DFT results

hybrid DFT (HSE06) predicts that a Ga$_{\mathrm{Si}}$ center in beta-silicon nitride (#176) (charge 0, spin 1/2, about Cs symmetry, nucleus: N with 2 Si at 1.77 Å and 1 Ga at 1.95 Å, with the most spin) has an isotropic hyperfine parameter A$_{iso}$ of ¹⁴N of 27.0 MHz, a nitrogen-14 anisotropic hyperfine parameter (A∥ − a)/2 of 35.0 MHz, an e²Qq/h (¹⁴N) of 3.77 MHz, a η$_{Q}$ of 0.33, a ∫(ρ↑ − ρ↓) dV over the atom's Voronoi cell of 0.705 electrons and a s-orbital spin population in the atom's PAW sphere of 0.019 electrons.

DD-PBE0 on HSE06 geometries predicts that a vacancy of Al next to a vacancy of N in wurtzite AlN (P63mc) (charge -1, spin 1/2, about Cs symmetry, nucleus: N with 4 Al at 1.85 to 1.91 Å, 1.85 Å from the atom with the most spin, mean of 2 alike, the lower in isotropic coupling's size of 2 such) has an isotropic hyperfine parameter A$_{iso}$ of ¹⁴N of 5.24 MHz, a nitrogen-14 anisotropic hyperfine parameter (A∥ − a)/2 of 1.35 MHz, an e²Qq/h (¹⁴N) of 0.50 MHz and a ∫(ρ↑ − ρ↓) dV over the atom's Voronoi cell of 0.025 electrons.

hybrid DFT (HSE06) gives a Fe$_{\mathrm{Si}}$ center in sinoite (disilicon dinitride oxide) (charge +1, spin 3/2, about C1 symmetry, nucleus: N with 2 Si at 1.76 to 1.77 Å and 1 Fe at 1.79 Å, 1.79 Å from the atom with the most spin) (remark: the ground state is unsure) an isotropic hyperfine parameter A$_{iso}$ of ¹⁴N of 0.79 MHz, a nitrogen-14 anisotropic hyperfine parameter (A∥ − a)/2 of -4.88 MHz, an e²Qq/h (¹⁴N) of 3.07 MHz, a η$_{Q}$ of 0.47, a ∫(ρ↑ − ρ↓) dV over the atom's Voronoi cell of -0.186 electrons and a s-orbital spin population in the atom's PAW sphere of -0.003 electrons.

DD-PBE0 on HSE06 geometries gives the (Fe$_{\mathrm{Ga}}$–V$_{\mathrm{N}}$) defect complex in hexagonal gallium nitride (charge +3, spin 5/2, about C3v symmetry, nucleus: N with 1 Fe at 1.90 Å and 3 Ga at 1.94 to 2.00 Å, 1.9 Å from the atom with the most spin, mean of 3 alike) an isotropic hyperfine parameter A$_{iso}$ of ¹⁴N of 3.54 MHz, a nitrogen-14 anisotropic hyperfine parameter (A∥ − a)/2 of 0.71 MHz, an e²Qq/h (¹⁴N) of -0.81 MHz and a ∫(ρ↑ − ρ↓) dV over the atom's Voronoi cell of 0.205 electrons.

hybrid DFT (HSE06) predicts that N on Si's site next to interstitial O in diamond cubic Si (Fd-3m) (charge 0, spin 1/2, about C1 symmetry, nucleus: N with 3 Si at 1.79 to 1.85 Å, part of the defect, 3.21 Å from the atom with the most spin) has an isotropic hyperfine parameter A$_{iso}$ of ¹⁴N of 22.8 MHz, a nitrogen-14 anisotropic hyperfine parameter (A∥ − a)/2 of 1.73 MHz, an e²Qq/h (¹⁴N) of -2.85 MHz, a η$_{Q}$ of 0.42, a ∫(ρ↑ − ρ↓) dV over the atom's Voronoi cell of 0.058 electrons and a s-orbital spin population in the atom's PAW sphere of 0.008 electrons.

PBEsol on HSE06 geometries gives a vacancy of B in BN (F-43m) (charge -1, spin 1, about Cs symmetry, nucleus: N with 4 B at 1.56 to 1.59 Å, 2.45 Å from the atom with the most spin, mean of 4 alike) (remark: not a gapped ground state in this method) an isotropic hyperfine parameter A$_{iso}$ of ¹⁴N of 2.85 MHz, a nitrogen-14 anisotropic hyperfine parameter (A∥ − a)/2 of 1.14 MHz, an e²Qq/h (¹⁴N) of 0.07 MHz and a ∫(ρ↑ − ρ↓) dV over the atom's Voronoi cell of 0.036 electrons.

DD-PBE0 on HSE06 geometries gives the (N$_{\mathrm{O}}$–H$_{\mathrm{i}}$) defect complex in wurtzite zinc oxide (charge +1, spin 1/2, about Cs symmetry, nucleus: N with 1 H at 1.03 Å and 3 Zn at 1.98 to 2.30 Å, part of the defect and with the most spin) an isotropic hyperfine parameter A$_{iso}$ of ¹⁴N of 25.9 MHz, a nitrogen-14 anisotropic hyperfine parameter (A∥ − a)/2 of 35.9 MHz and a ∫(ρ↑ − ρ↓) dV over the atom's Voronoi cell of 0.715 electrons.

r2SCAN on HSE06 geometries gives N on O's site next to N on O's site in bixbyite In2O3 (Ia-3) (charge +1, spin 1/2, about C2 symmetry, nucleus: N with 1 N at 1.40 Å and 3 In at 2.22 to 2.30 Å, part of the defect and with the most spin, mean of 2 alike) (remark: in a test radical the isotropic part was over 25% off the all-electron value) an isotropic hyperfine parameter A$_{iso}$ of ¹⁴N of 31.1 MHz and a nitrogen-14 anisotropic hyperfine parameter (A∥ − a)/2 of 22.8 MHz.

DD-PBE0 on HSE06 geometries gives the (Ga$_{\mathrm{Zn}}$–N$_{\mathrm{O}}$) defect complex in InGaZnO$_{4}$ (IGZO) (#10) (Ga and Zn ordered in rows, charge +1, spin 1/2, on the O site with 2 Ga and 2 Zn at a mean 2.03 Å, about Cs symmetry, nucleus: N with 3 Ga at 1.93 to 1.96 Å, part of the defect and with the most spin) an isotropic hyperfine parameter A$_{iso}$ of ¹⁴N of 32.7 MHz, a nitrogen-14 anisotropic hyperfine parameter (A∥ − a)/2 of 39.8 MHz, an e²Qq/h (¹⁴N) of 4.19 MHz and a ∫(ρ↑ − ρ↓) dV over the atom's Voronoi cell of 0.851 electrons.

hybrid DFT (HSE06) gives a N$_{\mathrm{i}}$ center in beta-silicon carbide (3C polytype, charge +2, spin 1/2, about C2v symmetry, nucleus: N with 1 C at 1.26 Å and 2 Si at 1.85 Å, part of the defect and with the most spin) an isotropic hyperfine parameter A$_{iso}$ of ¹⁴N of 22.2 MHz, a nitrogen-14 anisotropic hyperfine parameter (A∥ − a)/2 of 28.2 MHz, an e²Qq/h (¹⁴N) of 1.81 MHz, a η$_{Q}$ of 0.35, a ∫(ρ↑ − ρ↓) dV over the atom's Voronoi cell of 0.496 electrons and a s-orbital spin population in the atom's PAW sphere of 0.014 electrons.